ωB97M-V/C-PCM//B3LYP-D4 run on cleavage by aqueous HF of the Si–N bond of Si(NH₂)₂-NH in cyclic Si(NH₂)₂NH(SiH₂NH)₂, a cluster model for silicon nitride, associative attack at 1 molar etchant, with 3 more water molecules included explicitly (remark: this method missed its lab check; in ωB97M-V/SMD it lies below a neighboring minimum, so is no barrier from that side) finished: ΔG‡(TS2, H transfer) measured from the separated reactants at 25 °C = 17.9 kJ mol⁻¹, free energy of the Si–N bond-breaking transition state TS4 relative to the isolated reactants at 25 °C = -2.6 kJ mol⁻¹
ωB97X-D3(BJ) run on gas-phase protolysis Rh(C2H4)2Cp + HCOOH → Rh(C2H4)2(HCOO) + CpH finished: length of the newly formed Rh–O bond in the first product = 2.14 Å, Mayer bond index for the Rh-O bond formed in the first product = 0.79, Hirshfeld charge q(Rh) in the first product = 0.39 e, length of the newly formed H–C bond in the second product = 1.11 Å, Mayer bond index for the H-C bond formed in the second product = 0.92
transition-state theory on HSE06-D3(BJ)//r²SCAN+rVV10 run on a-SiO₂ with an OH site density of 4.1 sites/nm², reaction Ru(PhEt)(Et-chd) → Ru(PhEt)* + Et-chd (Ru(PhEt)(Et-chd) = (1-ethyl-1,4-cyclohexadiene)(ethylbenzene)ruthenium) at a full inhibitor layer of bis(dimethylamino)dimethylsilane (bound by SiMe2(NMe2)2 + H* → SiC4H12N* + C2H7N; 2.1 per nm²), 1.45 nm² slab cell, gas phase at 10 Pa (remark: not checked against measurements; a spectator ligand has slipped on or left its metal; from a constrained structure, not a true saddle; one patch of a glass that a learned potential made; other bonds change too; the slab has a lower form; the true top may be higher; with estimated vibrations) finished: log₁₀ of the net reaction rate per surface site (s⁻¹) at 150 °C, side reactions ignored = -28.1, log₁₀ of the net reaction rate per surface site (s⁻¹) at 250 °C, side reactions ignored = -23.2, log₁₀ of the net reaction rate per surface site (s⁻¹) at 350 °C, side reactions ignored = -19.8
RPBE//rev-vdW-DF2 run on SiH₃N(C(CH₃)(NCH₃))(CH₃)* → SiH₂N(C(CH₃)(NCH₃))(CH₃)* + H* on the Ir(111) surface (remark: it probably has a faster way to split; no saddle, as the path falls straight to the products; a reactant or product has no intact minimum; further bonds break past the saddle) finished: apparent activation energy along the proposed path, relative to the reactant in the gas phase = -1.42 eV
rev-vdW-DF2 run on the reaction Ta(HF)NF* → TaNF* + HF* on N-terminated ε-TaN(10-11) (remark: freeing the products takes more than this barrier; a reactant or product has no intact minimum) finished: Ta-F bond length in the transition state (breaking bond) = 3.18 Å, imaginary frequency of the transition state (magnitude, rigid slab) = 35 cm^-1, net charge on the adsorbate at the saddle point (Bader partitioning) = 0.03 e, E_ZPE(TS) − E_ZPE(IS) = 0.06 eV
RPBE//rev-vdW-DF2 run on cyclo[CH₂CH₂CHCHCH₂CHCHCH]/PtSi(011), Si-terminated (axes b < a < c) (remark: the same calculation in rev-vdW-DF2 missed its lab check; the surface itself rearranges) finished: energy of formation from CH₄(g) and H₂(g) = 9.15 eV
r²SCAN+rVV10 run on substitutional defect Cr_Se in an unsupported 2H-MoSe₂ sheet one monolayer thick (remark: not checked against measurements) finished: formation energy when neutral (from bcc Cr and solid Se) = 3.70 eV
HSE06//r²SCAN+rVV10 run on surface obtained from bare a-HfO₂ by exchanging 0.8 O per nm² for 2 Br apiece, reaction O(surface) + Br2(g) → 2 Br(surface) + 1/2 O2(g), 1.20 nm² surface cell (remark: not checked against measurements; one patch of a glass that a learned potential made) finished: mean ΔE_rxn from zero up to this coverage = -1.01 eV
r2SCAN run on SiC (space group P6₃mc, #186), (0001) SF with the Zhdanov sequence (4,3), polytype 6H (Ramsdell), Zhdanov stacking sequence running towards the Si face finished: dilatation normal to the fault plane = -0.003 Å, electron potential-energy step across the fault, towards the cation face = -0.046 eV
LAK on r²SCAN geometries run on non-crystalline In–Ga–Zn oxide with [In]:[Ga]:[Zn] = 2:1:2, In atom (bonded to 6 O at 2.16 to 2.28 Å), defect-free quenched configuration #2 (remark: such values missed their lab check, which had only other elements; a learned potential made the glass) finished: indium-115 quadrupolar coupling C_Q = 127 MHz
LAK + Boltzmann transport with a constant mean free path run on Pt₃Ge (space group I4/mcm, #140), r²SCAN geometry (remark: the same calculation in r2SCAN missed its lab check; the lattice has imaginary phonons at 295 K in one or more functionals) finished: weak-field ordinary Hall coefficient at 295 K with the magnetic field along the a axis = 12.9 ×10⁻¹⁰ m³/C, low-field ordinary RH (295 K, H ∥ c) = -31.0 ×10⁻¹⁰ m³/C, ordinary ⟨RH⟩ (295 K, B → 0, orientation average) = -1.70 ×10⁻¹⁰ m³/C
ωB97M(2)//PBE0-D3(BJ) run on the gas-phase reaction Zr(MeCp)(OiPr)3 → Zr(MeCp)(OH)(OiPr)2 + propene (remark: not checked against measurements) finished: single-step barrier height in enthalpy at 298 K = 262.4 kJ mol⁻¹